First-principles data

ordered Cd0.5Hg0.5S (No. 115) / GGA-PBEsol / lattice constant a 4.148 Å / lattice constant c 5.841 Å / density 6.230 g/cm³ / mean distance to the nearest neighbour 2.532 Å
KLaSn2O6 (No. 123), 10 GPa / GGA-PBE / lattice constant a 4.010 Å / lattice constant c 8.106 Å / density 6.516 g/cm³ / mean distance to the nearest neighbour 2.164 Å / shortest distance from O to its first shell of neighbours 1.986 Å / longest distance from O to its first shell of neighbours 2.067 Å
L12 Ni3Fe (Pm-3m) / GGA-PBEsol / lattice constant a 3.487 Å / density 9.086 g/cm³ / mean distance to the nearest neighbour 2.465 Å [experiment: a = 3.54 Å (L1_2)]
Cu6Ir3Pt (No. 187), 4 GPa / GGA-PBEsol / lattice constant a 2.637 Å / lattice constant c 21.10 Å / density 15.07 g/cm³ / mean distance to the nearest neighbour 2.550 Å / shortest distance from Cu to its first shell of neighbours 2.499 Å / longest distance from Cu to its first shell of neighbours 2.637 Å
Nb6SiC2N3 (No. 38), +1.6% [001] uniaxial strain / r²SCAN / lattice constant a 5.964 Å / lattice constant b 2.971 Å / lattice constant c 16.55 Å / density 7.380 g/cm³ / mean distance to the nearest neighbour 2.264 Å / shortest distance from C to its first shell of neighbours 2.230 Å
Hf3SnO8 (No. 25), -2% [100] uniaxial strain / GGA-PBE / lattice constant a 3.500 Å / lattice constant b 7.340 Å / lattice constant c 5.326 Å / density 9.492 g/cm³ / mean distance to the nearest neighbour 2.042 Å / shortest distance from Hf to its first shell of neighbours 2.022 Å
TlCr3TaO9 (No. 188) / PBE+U / lattice constant a 7.210 Å / lattice constant c 10.51 Å
ordered Ge0.3125Si0.6875 (No. 6), ε_biax = -0.5% in the (001) plane / r²SCAN / lattice constant a 6.706 Å / lattice constant b 3.877 Å / lattice constant c 12.93 Å / density 3.372 g/cm³ / mean distance to the nearest neighbour 2.365 Å / shortest distance from Ge to its first shell of neighbours 2.367 Å
SrCrGe3O9 (No. 9) / PBE+U / lattice constant a 11.66 Å / lattice constant b 6.711 Å / lattice constant c 10.26 Å / β of the conventional cell 90.90 °
TaOS (Pmn21), at 1.5 GPa / GGA-PBEsol / lattice constant a 3.094 Å / lattice constant b 5.634 Å / lattice constant c 5.187 Å / density 8.411 g/cm³ / mean distance to the nearest neighbour 2.107 Å / shortest distance from S to its first shell of neighbours 2.355 Å
FeNiB2 (Pmn21), -1.2% biaxial strain in the (001) plane / GGA-PBE / lattice constant a 3.035 Å / lattice constant b 5.139 Å / lattice constant c 4.005 Å / density 7.238 g/cm³ / mean distance to the nearest neighbour 1.961 Å / shortest distance from Fe to its first shell of neighbours 2.039 Å
CdNiF4 (No. 140) / PBE+U / lattice constant a 5.367 Å / lattice constant c 10.57 Å
Nb3Ru6Co2Ni (Pmm2) / GGA-PBE / lattice constant a 3.825 Å / lattice constant b 3.845 Å / lattice constant c 11.34 Å / density 10.57 g/cm³ / mean distance to the nearest neighbour 2.667 Å / shortest distance from Ru to its first shell of neighbours 2.632 Å
manganese telluride (No. 225) / GGA-PBEsol / lattice constant a 5.589 Å / density 6.946 g/cm³ / mean distance to the nearest neighbour 2.794 Å [experiment: MnTe (hexagonal, P63/mmc): density = 6 g/cm³ (298 K)]
boron oxide-I / GGA-PBEsol / lattice constant a 4.351 Å / lattice constant c 8.340 Å / density 2.536 g/cm³ / mean distance to the nearest neighbour 1.372 Å [experiment: a = 4.33, c = 8.32 Å (hexagonal), density = 2.56 g/cm³ (B2O3-I (hexagonal))]
2H-tungsten diselenide, -4.5% [0001] uniaxial strain / PBE+D3(BJ) / lattice constant a 3.293 Å / lattice constant c 12.21 Å / density 9.896 g/cm³ / mean distance to the nearest neighbour 2.530 Å / shortest distance from W to its first shell of neighbours 2.530 Å / longest distance from W to its first shell of neighbours 2.530 Å [experiment: unstrained WSe2 (2H, P63/mmc): a = 3.286 Å, density = 9.4 g/cm³]
ordered Hf0.5Zr0.5O2 (No. 115) / GGA-PBE / lattice constant a 3.609 Å / lattice constant c 5.262 Å / density 8.087 g/cm³ / mean distance to the nearest neighbour 2.073 Å
HfZr2TiN4 (No. 25), +1% [100] uniaxial strain / GGA-PBE / lattice constant a 3.161 Å / lattice constant b 5.391 Å / lattice constant c 5.398 Å / density 8.391 g/cm³ / mean distance to the nearest neighbour 2.227 Å / shortest distance from Ti to its first shell of neighbours 2.198 Å
HfTiN (No. 65), +1.2% [001] uniaxial strain / GGA-PBEsol / lattice constant a 6.941 Å / lattice constant b 7.453 Å / lattice constant c 3.157 Å / density 9.777 g/cm³ / mean distance to the nearest neighbour 2.119 Å / shortest distance from Ti to its first shell of neighbours 2.090 Å
dicobalt silicide (No. 225), spin-unpolarized / GGA-PBE / lattice constant a 5.270 Å / density 6.625 g/cm³ / mean distance to the nearest neighbour 2.282 Å [experiment: Co2Si (Pnma): density = 7.28 g/cm³ (273 K)]
ordered W0.5Mo0.5N (No. 156), ε_biax = +1.5% in the (0001) plane / GGA-PBE / lattice constant a 5.824 Å / lattice constant c 5.674 Å / density 12.27 g/cm³ / mean distance to the nearest neighbour 2.170 Å / shortest distance from N to its first shell of neighbours 2.150 Å / longest distance from N to its first shell of neighbours 2.250 Å
MgO (Fm-3m), -1.6% uniaxial strain along [111] / LDA / lattice constant a 4.148 Å / density 3.753 g/cm³ / mean distance to the nearest neighbour 2.074 Å / shortest distance from Mg to its first shell of neighbours 2.074 Å / longest distance from Mg to its first shell of neighbours 2.074 Å / mean transverse strain 0.280 % [experiment: unstrained MgO (Fm-3m): density = 3.581 g/cm³; unstrained MgO (fcc, Fm-3m): a = 4.2 Å]
Ta2O5 (Pmm2), -1.5% uniaxial strain along [100] / GGA-PBE / lattice constant a 3.808 Å / lattice constant b 7.404 Å / lattice constant c 6.259 Å / density 8.315 g/cm³ / mean distance to the nearest neighbour 1.935 Å / shortest distance from O to its first shell of neighbours 1.918 Å [experiment: unstrained Ta2O5 (phase not stated): density = 8.24 g/cm³]
CsCl-type cobalt monosilicide (No. 221) / GGA-PBE / lattice constant a 2.785 Å / density 6.691 g/cm³ / mean distance to the nearest neighbour 2.412 Å [experiment: CoSi (B20, P213): density = 6.5 g/cm³]